Computed values

The (100) surface of TiMo3 (Cmmm) (9.4 Å film) was studied in BEEF-vdW, where its mean density of states in a window of roughly ±0.2 eV centred on E_F equals 1.046 states/eV per atom.

Within DFT (PBEsol), AlBiS2 (R-3m) is found to have a mean density of states in a window of roughly ±0.2 eV centred on E_F of 0.114 states/eV per atom.

The (001) surface of LaAu4 (I4/mmm) (9.7 Å film) was studied in DFT (r2SCAN), where its mean density of states in a window of roughly ±0.2 eV centred on E_F equals 0.344 states/eV per atom.

The (010) surface of SmAsTe (Pnma) (8.1 Å film) was studied in DFT (PBEsol), where its mean density of states in a window of roughly ±0.2 eV centred on E_F equals 2.965 states/eV per atom, its spin polarization around the Fermi energy equals 98.01 % and its largest atomic spin magnetic moment equals 5.571 μB.

Within hybrid DFT (HSE06), MnP-type palladium monosilicide is found to have a mean density of states in a window of roughly ±0.2 eV centred on E_F of 0.198 states/eV per atom.

Within DFT (PBEsol), the (100) facet of CaAu2Si2 (I4/mmm) (10.8 Å thick film) is found to have a mean density of states in a window of roughly ±0.2 eV centred on E_F of 0.418 states/eV per atom.

The (0001) facet of Pt3In (P6_3/mmc) (6.9 Å thick film) was studied in WC (remark: doubtful), where its mean density of states in a window of roughly ±0.2 eV centred on E_F equals 1.145 states/eV per atom.

Within DFT (r2SCAN), the (010) surface of HfTa2MoC4 (C2/m) (4.7 Å film) is found to have a mean density of states in a window of roughly ±0.2 eV centred on E_F of 0.556 states/eV per atom.

Within DFT (PBEsol), the (101) surface of PdZrAs2 (P4/nmm) (14.2 Å film) is found to have a mean density of states in a window of roughly ±0.2 eV centred on E_F of 0.520 states/eV per atom.

Within DFT (PBEsol), the (110) facet of TiNbRu2 (P4/mmm) (4.3 Å thick film) (remark: doubtful) is found to have a mean density of states in a window of roughly ±0.2 eV centred on E_F of 0.828 states/eV per atom.

CaScCu2Ga2 (P-3m1) was studied in hybrid DFT (HSE06), where its mean density of states in a window of roughly ±0.2 eV centred on E_F equals 0.330 states/eV per atom.

Within DFT (r2SCAN), the (100) facet of Mg4RhCu (I422) (6.3 Å thick film) is found to have a mean density of states in a window of roughly ±0.2 eV centred on E_F of 0.413 states/eV per atom.